{"formula": "Mg2PbS3", "case": "(11-20)-cut slab, ~8 Å thick, indexed on the ordered crystal's axes, outermost Pb replaced by Zn", "xc": "HSE03", "electron affinity χ [eV]": 4.22}
{"formula": "Sr2FeTaO6", "case": "(010)-cut slab, approximately 11 Å thick", "xc": "HISS", "remark": "not the ground state", "electron affinity χ [eV]": 3.41}
{"formula": "Sr2AgO2Br (11-20)", "sg": "R-3m, No. 166", "case": "6.0 Å thick film", "xc": "HSE", "electron affinity χ [eV]": 1.58}
{"formula": "aluminum monoxycarbide (Al2CO)", "sg": "I-42d, No. 122", "case": "(110) surface plane, 7.8 Å thick film", "xc": "GGA-PBEsol", "electron affinity χ [eV]": 3.95}
{"formula": "Sc4O5 (001)", "sg": "I4/m, No. 87", "case": "4.3 Å thick film", "xc": "r²SCAN", "electron affinity χ [eV]": 2.59}
{"formula": "vanadium nitride (VN)", "sg": "I41md, No. 109", "case": "(110) surface plane, 7.5 Å thick film", "xc": "HSE", "electron affinity χ [eV]": 2.71}
{"formula": "W3Mo2S5Se5", "sg": "Cm", "case": "sheet, 2 layers", "xc": "HISS", "remark": "doubtful", "electron affinity χ [eV]": 3.84}
{"formula": "lead hafnate (PbHfO3)", "sg": "P21/m, No. 11", "case": "(010) surface plane, 8.6 Å thick film", "xc": "TASK", "electron affinity χ [eV]": 0.97}
{"formula": "SbSeCl", "case": "two-dimensional (2D) nanosheet", "xc": "HISS", "electron affinity χ [eV]": 4.56}
{"formula": "ordered HfS1.5Se0.5", "sg": "Pm, No. 6", "case": "two-dimensional (2D) nanosheet, 1 monolayer", "xc": "r2SCAN+D3(BJ)", "electron affinity χ [eV]": 5.07}
{"formula": "Al5NAs4 (010)", "sg": "Cm, No. 8", "case": "5.8 Å thick film", "xc": "vdW-DF3-opt2", "electron affinity χ [eV]": 4.91}
{"formula": "MgLa2HfO6", "case": "(11-20) film, about 11 Å thick", "xc": "SG4", "electron affinity χ [eV]": 1.79}
{"formula": "LiMgBN2 (100)", "sg": "I-4m2, No. 119", "case": "11.3 Å thick film", "xc": "revTPSS", "electron affinity χ [eV]": 2.02}
{"formula": "GaAl2BP4 (11-20)", "sg": "P3m1, No. 156", "case": "5.5 Å thick film", "xc": "GGA-PBEsol", "electron affinity χ [eV]": 4.91}
{"formula": "ordered Ge0.5Si2.5C (11-20)", "sg": "P3m1, No. 156", "case": "6.7 Å thick film", "xc": "WC", "electron affinity χ [eV]": 4.50}
{"formula": "CaPtP (110)", "sg": "Pmc21, No. 26", "case": "11.5 Å thick film", "xc": "HISS", "electron affinity χ [eV]": 3.45}
{"formula": "Ga5PAs3Sb (11-20)", "sg": "R3m, No. 160", "case": "6.1 Å thick film", "xc": "GGA-PBEsol", "electron affinity χ [eV]": 4.86}
{"formula": "B2S2O9", "case": "two-dimensional (2D) nanosheet", "xc": "r²SCAN", "electron affinity χ [eV]": 2.27}
{"formula": "WSiC2 (11-20)", "sg": "R3m, No. 160", "case": "6.2 Å thick film", "xc": "DFT-LDA", "electron affinity χ [eV]": 4.78}
{"formula": "YHBrI", "case": "neutral point defect Vac_H in a sheet, 36 atoms/cell", "xc": "vdW-DF2", "remark": "doubtful", "electron affinity χ [eV]": 3.75}
{"formula": "Ga4AlN3P2 (100)", "sg": "C2, No. 5", "case": "3.8 Å thick film", "xc": "r²SCAN", "electron affinity χ [eV]": 4.74}
{"formula": "CsPdO6I (11-20)", "sg": "P312, No. 149", "case": "10.3 Å thick film", "xc": "r²SCAN", "electron affinity χ [eV]": 5.58}
{"formula": "SrTiN2", "case": "(100)-cut slab, approximately 10 Å thick", "xc": "GGA-PBEsol", "electron affinity χ [eV]": 2.23}
{"formula": "ThTlTe2Br (010)", "sg": "P21/m, No. 11", "case": "6.7 Å thick film", "xc": "HSE", "electron affinity χ [eV]": 3.80}